Simulation summary

r2SCAN+rVV10 run on GaSn2Ge2 (I-4, #82) finished: spin polarization of the current (negative for minority spin) = 0.00 %, Fermi velocity (RMS average) = 11.08 10⁵ m/s, smallest unscreened plasma frequency for any polarisation direction = 7.35 eV, resistivity–MFP product = 10.4 10⁻¹⁶ Ω m², best-axis ρλ product = 9.1 10⁻¹⁶ Ω m², (ρλ)_max (worst axis) = 11.2 10⁻¹⁶ Ω m²
r2SCAN, for the best-conducting or the mean polarisation run on LiHf2ZrN4 (P4/mmm, #123) finished: energy of the first plasmon for the polarisation of highest conductivity or averaged over polarisations = 1.80 eV
r2SCAN run on K2Al4SnTe8 (P4, #75) finished: total magnetic moment per atom = 0.00 Bohr magnetons per atom
r2SCAN run on ScRu3B2 (P6/mmm, #191) finished: shear modulus = 111 GPa, Young modulus = 289 GPa